DFT results

monoclinic ZrO2, calcium-on-zirconium substitution (Ca_Zr), charge -1, spin 1/2, about C1 symmetry, nucleus: Zr with 7 O at 2.05 to 2.24 Å, 2.22 Å from the atom with the most spin; PBEsol on HSE06 geometries (remark: this charge is never the stable one); quadrupole coupling eQVzz/h of ⁹¹Zr -27.8 MHz; net spin on the atom (in its Voronoi cell) -0.011 electrons
HfZrO4 (space group Pc, No. 7), aluminum–nitrogen defect pair (Al_Zr–N_O), polar orthorhombic phase, Hf and Zr in alternate (001) planes, charge +3, spin 1/2, on the O site with 1 Hf and 2 Zr at a mean 2.11 Å, about C1 symmetry, nucleus: Zr with 7 O at 2.09 to 2.30 Å, 3.01 Å from the atom with the most spin; r²SCAN on HSE06 geometries; quadrupole coupling eQVzz/h of ⁹¹Zr 21.5 MHz; net spin on the atom (in its Voronoi cell) 0.003 electrons